SnSO4 in Pnma | GW (G0W0 from r2SCAN) | calculated bandgap energy: 6.56 eV
rhombohedral InHf3F15 in R-3c | r2SCAN | calculated bandgap energy: 7.04 eV
Cs2Pu2ZrS6 in C2/m | r2SCAN+rVV10 | calculated bandgap energy: 0.88 eV
tetragonal BaIrAgIn2 in P4/mmm | r2SCAN | calculated bandgap energy: 0.00 eV
orthorhombic RbCuMgF6 in Imma | HSE06 | calculated bandgap energy: 3.66 eV
cubic TaMnRhGa in F-43m | HSE06 | calculated bandgap energy: 0.91 eV
monoclinic Ga2Al2GeO8 in C2/m | HSE06 | calculated bandgap energy: 4.97 eV
rhombohedral BaCd(CO3)2 in R-3 | r2SCAN | calculated bandgap energy: 4.18 eV
tetragonal CaMg2Au3 in P4/mmm | r2SCAN | calculated bandgap energy: 0.00 eV
Sr3YFe2O8 in Cm | HSE06 | calculated bandgap energy: 1.12 eV
cubic Ba2TiNbO6 in Fm-3m | HSE06 | calculated bandgap energy: 0.00 eV
C20H14ClNO3 in P-1 | r2SCAN+rVV10 | calculated bandgap energy: 2.72 eV
tetragonal SrCdPF in P4/nmm | HSE06 | calculated bandgap energy: 2.01 eV
BaSn2IF5 in Pmma | HSE06 | calculated bandgap energy: 3.39 eV
ZnAl2Te3Se in P1 | GW (G0W0 from r2SCAN) | calculated bandgap energy: 2.85 eV
monoclinic CsVF5 in C2/c | HSE06 | calculated bandgap energy: 3.34 eV